Calculated properties

| Crystal | Case | Method | Remark | Result |
|---|---|---|---|---|
| pristine monoclinic HfO<sub>2</sub>(-111) | O atom (in HO2; bonded to O, and to 2 Hf of the surface) of reacted H2O2 (split into HO2 (on Hf) and H (on O)), coverage 0.76 per nm² | r2SCAN ΔSCF on r2SCAN+rVV10 geometries | its lab check passed, but had no case like this; other products may be lower; less sure, as electrons probably drifted into a level that the hole pulls down | O 1s BE (vs. E<sub>vac</sub> of the adsorbate-free surface, one-point calibration to experiment) 537.36 eV; oxygen 1s core-electron binding energy shift (ΔCEBE) from the same level in the substrate 1.88 eV; O 1s final-state shift vs. the substrate line 0.53 eV |
| hydroxylated β-Ga2O3(010), with 5.8 terminal OH and 5.8 bridging OH per nm² | surface O atom (bonded to 2 Ga, and to Hf of the adsorbate; 1.6 Å below the adsorbate-free surface's top heavy atom) beside the adsorbed product of the step O-H* + Hf(NEtMe)4 → O-Hf(NEtMe)3* + HNEtMe, coverage 0.73 per nm² | PBEsol ΔSCF on r2SCAN+rVV10 geometries | its lab check passed, but had no case like this; the product may have lower forms | O 1s BE (vs. E<sub>vac</sub> of the adsorbate-free surface, one-point calibration to experiment) 535.33 eV; oxygen 1s core-electron binding energy shift (ΔCEBE) from the same level in the substrate -0.44 eV |
| metal–insulator–metal stack of o-Hf<sub>0.5</sub>Zr<sub>0.5</sub>O<sub>2</sub> with W(001) as both electrodes | O atom (bonded to 1 Hf at 2.10 Å and 2 Zr at 2.12 to 2.17 Å; 3.9 Å into the orthorhombic Hf0.5Zr0.5O2 from the electrode's outer plane that the polarization points away from) in a stack | LAK ΔSCF on r2SCAN geometries | atoms' shifts narrowly missed their lab check; one small model of the interface; the oxide's binding energies are probably too high | binding energy of the oxygen 1s core level from the Fermi energy, calibrated using one experimental line 530.53 eV |
| OH-terminated m-ZrO<sub>2</sub>(-111) (4.5 bridging OH nm⁻²) | surface O atom (bonded to 3 Zr; 1.8 Å below the surface's top heavy atom; one of 3 alike) | HSE06 ΔSCF on r2SCAN+rVV10 geometries | its lab check passed, but had no case like this | O 1s photoelectron peak position on a vacuum-referenced binding-energy scale calibrated with one experimental line 534.33 eV; oxygen 1s core-electron binding energy shift (ΔCEBE) from the same level in the substrate -0.31 eV |
| bare W(110) | O atom (bonded to C, and to 2 W of the surface) of intact adsorbed acetic acid, coverage 0.88 per nm² | PBEsol ΔSCF on r2SCAN+rVV10 geometries | its lab check passed, but had no case like this; at best metastable, as a reacted form is lower | binding energy E<sub>b</sub> of the oxygen 1s level with respect to the Fermi energy after calibration to one experimental line 531.80 eV |
| pristine α-Al<sub>2</sub>O<sub>3</sub>(0001) | surface O atom (bonded to 2 Al, and to Nb of the adsorbate; 0.3 Å above the adsorbate-free surface's top heavy atom) beside reacted NbCl5 (split into Cl4Nb (on Al and O) and Cl (on Al)), coverage 0.73 per nm² | HSE06 ΔSCF on r2SCAN+rVV10 geometries | its lab check passed, but had no case like this; other products may be lower | O 1s BE (vs. E<sub>vac</sub> of the adsorbate-free surface, one-point calibration to experiment) 536.39 eV; oxygen 1s core-electron binding energy shift (ΔCEBE) from the same level in the substrate 1.15 eV |
| TiN(111) with a complete O monolayer at the would-be N positions and 1/3 ML of H bound to O | surface O atom (bonded to 3 Ti; 0.1 Å below the adsorbate-free surface's top heavy atom) beside intact adsorbed MoCl5, coverage 1.08 per nm² | PBEsol ΔSCF on r2SCAN+rVV10 geometries | its lab check passed, but had no case like this; an idealized termination; may be in another magnetic state; a bond of the surface opens | binding energy E<sub>b</sub> of the oxygen 1s level with respect to the Fermi energy after calibration to one experimental line 529.95 eV |
| Si(100)-(2×1) with the dangling bond of every dimer atom saturated by one H | O atom (in C5H6F3O2; bonded to C, and to Si of the surface; accepting an H bond from O) of reacted trifluoroacetylacetone (enol) (turned into C5H6F3O2 (with H from the slab, on Si)), coverage 0.85 per nm² | PBEsol ΔSCF on r2SCAN+rVV10 geometries | its lab check passed, but had no case like this; other products may be lower | O 1s BE (vs. E<sub>vac</sub> of the adsorbate-free surface, one-point calibration to experiment) 536.89 eV |